Calculated properties

compound; symmetry; system; functional; remark; result
SnPtSe4; -; two-dimensional structure, +2% biaxial strain in its plane; PET-MAD-S 1.6 (machine-learned potential); without LO-TO splitting; maximum zone-center phonon frequency (no LO-TO splitting) 219 1/cm
orthorhombic HfNiSi2; Pmm2; at 5 GPa; PET-MAD-S 1.6 (machine-learned potential); -; V/N 14.2 Å3/atom
trigonal CoPdNi; P3m1; -; GGA-PBEsol; -; net spin moment 0.94 μ_B/atom
IrAsI; -; two-dimensional structure, -3% biaxial strain in its plane; GGA-PBE; doubtful; WF 4.44 eV